DFT results

An O atom (in C2H7O3Sn; bonded to C and Sn, and to Zn of the surface; accepting an H bond from O) of the adsorbed product of the step O-Sn(OMe)3* + H2O → O-Sn(OH)(OMe)2* + MeOH (earlier: Sn(OMe)4 monomer binds at O-H and loses OMe as MeOH) on a-InGaZnO4 functionalized with OH at 6.9 groups/nm² (θ = 0.86 nm⁻²) was studied in PBEsol ΔSCF on r²SCAN+rVV10 geometries (remark: not checked against measurements; one small patch, and a learned potential made the glass; the surface is metastable, as it has a lower form; the product may have lower forms), where its core-level O 1s binding-energy shift (relative to O bonded to C and Sn in gaseous Sn(OMe)4) equals -0.83 eV.
The complex formed by niobium substituting for hafnium and fluorine in an interstitial position in monoclinic HfO2 in P21/c (charge -1, spin 1/2, about C1 symmetry, nucleus: Nb with 7 O at 2.02 to 2.35 Å and 1 F at 2.50 Å, part of the defect and with the most spin) was studied in PBEsol on HSE06 geometries, where its spin density integrated over the atom's Voronoi cell equals 0.735 electrons.